DFT results

Crystal, Space group, Case, Functional, Remark, Result
low quartz (SiO2), -, "Mg in an interstitial position, chemical potentials referenced to the elemental phases", DFT-HSE06, a lower state may be missing; not checked against measurements, formation energy ΔE_f with the Fermi level at the center of the bandgap -0.06 eV; thermodynamically stable charge state at E_F = E_VBM + E_g/2 2 e; ΔE_f(q = +2) with the Fermi energy at the VBM -7.87 eV; ΔE_f(q = 0) with the Fermi energy at the VBM 3.01 eV
gas-phase DEA reaction CI2 + e⁻ → CI⁻ + I, -, -, PBE0-D3(BJ)//ωB97X-D3(BJ), not checked against measurements, 0 K thermochemical threshold energy 0.35 eV
bare ruthenium(0001), -, "reaction TiCl4 → TiCl3* + Cl*, surface cell area 1.01 nm²", r2SCAN+rVV10, not checked against measurements; other bonds change too, reaction energy from the separated reactants to the adsorbed products -3.55 eV
"AlN(10-10), with one F on each top Al and one H on each top N", -, "etch step *AlF + *NH + HF(g) + HF(g) → *AlF-F + *NH-H + HF(g) (HF splitting its H-F bond over AlF and NH, with a second HF as the proton's relay), 0.93 nm² cell", r2SCAN+rVV10, not checked against measurements; a better way to the gas may need less, desorption energy of the gas-phase product 0.65 eV
gaseous AsH2Et, -, name: ethylarsine, binary-encounter-Bethe (BEB) theory on Hartree-Fock orbitals with an ωB97M-V threshold, not checked against measurements, peak electron-impact total ionization cross section (TICS) 10.3 Å²; energy of the electron-impact ionisation cross-section maximum 66 eV
"the aqueous cleavage of the Sn-O bond of Sn(OH)3-OZn(OH)(H2O)2 (a cluster model of an oxide of In, Ga, Zn or Sn, such as IGZO or ITO) by water", -, "3 further explicit waters, in pure water, hydrolysis", B3LYP-D4/C-PCM, "this method missed its lab check; the metal has fewer neighbors than in many solids, so may react far more easily than its film; the metal may hold too few waters; ωB97M-V's barriers on metals are below measured ones; forms with a further bridge, which can be much lower, were left out", free energy rise between the two structures that determine the ωB97M-V barrier (25 °C) 40.3 kJ mol⁻¹
gas-phase reaction Cu(NH2) → Cu + NH2, -, -, a collision-limit estimate on ωB97M-V//PBE0-D3(BJ), not checked against measurements, common logarithm of an upper bound on the high-pressure-limit rate constant in s⁻¹ at 200 °C -12.5; common logarithm of an upper bound on the high-pressure-limit rate constant in s⁻¹ at 300 °C -7.6; common logarithm of an upper bound on the high-pressure-limit rate constant in s⁻¹ at 400 °C -4.1
Cu, Fm-3m, "Sb on Cu's site at the 1/2⟨110⟩ 60° dislocation, Burgers vector 1/2⟨110⟩, line along ⟨110⟩, glide plane (111), one defect per 7.6 Å of line", RPBE on PBEsol geometries, the same calculation in r2SCAN missed its lab check, "E_b to the dislocation, positive if attractive 0.38 eV"
dissociation of adsorbed CH3NH2 into CH3NH* and H* on Si-terminated CoSi2(111), -, -, rev-vdW-DF2, this method missed its lab check, "forward barrier E_a,fwd, referenced to the adsorbed reactant 0.92 eV; transition-state energy referenced to the vapour-phase reactant -0.24 eV"
diamond cubic Si, Fd-3m, "C in an interstitial position paired with a substitutional As atom, lowest-energy configuration for each charge state", DFT-r2SCAN, -, "relaxation volume for q = -1, E_F at the VBM 6.8 Å³; V_rel (q = -1, E_F = CBM) 9.7 Å³; min. slope of formation energy vs. (001) biaxial tensile strain across orientational variants of the defect, q = -1, E_F = VBM -154 meV/%; largest (most positive) strain derivative of the formation energy among defect orientations, (001) biaxial tension, charge state -1, Fermi level at the valence band maximum 152 meV/%; dE_f/dε for uniaxial stress ∥ [110] (ε > 0 in tension, q = -1, E_F = E_VBM, min. over orientations) -90 meV/%; formation energy change per unit tensile strain under [110] uniaxial stress, highest value over orientations, q = -1, E_F at the valence band maximum 108 meV/%"
Hf0.5Zr0.5O2:Ti (6.25 cat%) in the monoclinic P21/c phase, -, "epitaxial constraint: polar phase (001), biaxial strain -1%, orientation of lowest energy for this phase, 1 SQS, Hf15Zr15Ti2O64", HSE06 on r2SCAN+rVV10 geometries, not checked against measurements, "HOMO energy relative to the polar Pca2_1 film, anion-aligned -0.08 eV; ΔE_CBM vs polar Pca21 film (anion alignment) 0.00 eV"
GaF3(01-12) at its fivefold site, -, "reaction Ga(Me2amd)2* + F* → Ga vacancy + GaF(Me2amd)2(g) (Me2amd = N,N'-dimethylacetamidinate) at a top Ga atom (originally bonded to 5 F), 2.01 nm² supercell", ωB97M-V//r2SCAN+rVV10, not checked against measurements; a state may be metastable, desorption energy of the volatile etch product 5.01 eV
"surface reaction cyclo[C(CH2CH3)(SiCl2)CHCHCHCH](ads) → cyclo[C(CH2CH3)(SiCl)CHCHCHCH](ads) + Cl(ads) on IrSi(011) (Si termination, b < a < c setting)", -, -, harmonic transition-state theory on rev-vdW-DF2, this method missed its lab check on barriers, "log10 of the forward rate constant in s⁻¹ at 200 °C 8.8; log10 of the forward rate constant in s⁻¹ at 300 °C 9.6; log10 of the forward rate constant in s⁻¹ at 400 °C 10.1; log10 of the site-normalized backward rate constant in s⁻¹ at unit coverages, 300 °C 8.6"
"amorphous multicomponent oxide with In, Ga and Zn cations in a mole ratio of 4:1:1", -, "O atom (bonded to 2 In and 1 Ga; 2.79 Å from the defect) at an O vacancy holding two H (charge +2; as one H on metal and a hydroxyl; the missing O was bonded to 3 In and 1 Ga; nearest metals In at 2.2 Å, In at 2.2 Å, In at 2.3 Å, Ga at 2.4 Å and In at 3.1 Å)", HSE06 on r2SCAN geometries, such values missed their lab check; a learned potential made the glass, NQCC C_Q for ¹⁷O 5.27 MHz
"NH2/NH-terminated amorphous Si3N4 (4.3 NH2/nm², 4.3 NH/nm²)", -, "reaction [C2H3O2]* + MoF6 → F* + [C2H3O2]MoF5 at a full inhibitor layer of acetic acid (bound by AcOH + NH2* → C2H3O2* + NH3; 4.3 per nm²), A = 1.16 nm², P = 10 Pa", transition-state theory on optB88-vdW//r2SCAN+rVV10, "not checked against measurements; from a constrained structure, not a true saddle; its edge-sharing tetrahedra may be unusually reactive; one patch of a glass that a learned potential made; the slab has a lower form; with estimated vibrations", "log10 of the net rate per site in s⁻¹ at 250 °C, for this reaction in the absence of competing ones -6.1; log10 of the net rate per site in s⁻¹ at 400 °C, for this reaction in the absence of competing ones -4.8; log10 of the net rate per site in s⁻¹ at 550 °C, for this reaction in the absence of competing ones -3.9"
interstitial H in amorphous In-Ga-Zn oxide (In:Ga:Zn = 1:1:4), -, mean over O sites bonded to 3 Zn, DFT-r2SCAN, a learned potential made the glass; not checked against measurements, "energy relative to the mean O site, charge state +1 -0.40 eV"
HfO2 in the amorphous state, -, "reaction Hf-O + CH3OH → Hf-OCH3 + H-O of one molecule with one Hf-O bond, scission of a representative 2.2 Å bond, with 8 O around the attacked hafnium and 3 Hf around the leaving oxygen, whose other bonds lie 103° and 144° from it", r2SCAN on r2SCAN+rVV10 geometries, not checked against measurements; a learned potential made the glass; other bonds change too; the search is unsure in glasses with a metal, relative energy ΔE of the reactant complex (free gas + empty glass = 0) 2.82 eV
otherwise bare amorphous Al2O3 slab carrying 14.4 adsorbed HF per nm², -, "reaction HF(g) → HF(surface, split or whole), 1.11 nm² supercell", HSE06//r2SCAN+rVV10, "not checked against measurements; a rebuilt layer, which a real surface needn't reach; one patch of a glass that a learned potential made; the slab may be too thin", average ΔE of reaction over the coverage range from zero to the present coverage -1.26 eV; mean reaction energy between 9.9 nm⁻² and this coverage -1.00 eV
gas-phase dissociative electron attachment e⁻ + n-C4H10 → nPr⁻ + CH3, -, parent molecule: butane, r2SCAN-D4//ωB97X-D3(BJ), not checked against measurements, 0 K thermochemical threshold energy 3.59 eV
one Al adatom on freestanding intact graphene with the in-plane lattice expanded by 2% biaxially, -, at its adsorption site, r2SCAN+rVV10, -, Bader charge of Al 0.84 e; distance of closest approach between Al and C atoms 2.54 Å
monoclinic Ga2O3, -, "O self-interstitial paired with an O self-interstitial, charge -1, spin 1/2, about Ci symmetry, nucleus: Ga with 6 O at 1.93 to 2.13 Å, 2.6 Å from the atom with the most spin, mean of 2 alike", DFT-HSE06, this charge is never the stable one; the isotropic part lacks core polarization, A_iso(⁶⁹Ga) -4.48 MHz; ⁶⁹Ga anisotropic hyperfine parameter b (A∥ = a + 2b) 0.87 MHz
zinc blende Al0.67Sc0.33N with Be on 8.33% of the cation sites and O on 8.33% of the anion sites, -, "stress-free, one quasi-random Al28Sc16Be4N44O4 cell", r2SCAN+rVV10, not checked against measurements, total energy difference with respect to the wurtzite phase 107.8 meV per formula unit
gaseous [GaI3]2, -, name: gallium triiodide dimer, r2SCAN-D4//ωB97X-D3(BJ), this method's mean absolute error is over its lab check's limit, first vertical ionization energy 8.43 eV
unmodified (10-10) surface of B4-type (wurtzite) ZnO, -, "reaction ZnCl2(N2H4)2* + 2 H* (on O) → Zn vacancy holding 2 H + ZnCl2(N2H4)2(g) at a top Zn atom (originally bonded to 3 O), 1.34 nm² supercell", RPBE//r2SCAN+rVV10, not checked against measurements; a state may be metastable; the last uptake includes an O atom's return to its site, desorption energy of the volatile etch product 1.48 eV